At the r2SCAN level, a cadmium-for-calcium substitution in CaMgY2Au4 (R-3m) (1-in-4 replacement) shows a substitution energy of 0.60 eV.

At the HSE06 level, a strontium-for-yttrium substitution (next to 6 Ag and 4 Au) in Y2AuAg3 (P4mm) (1-in-8 replacement) shows a substitution energy of 1.10 eV.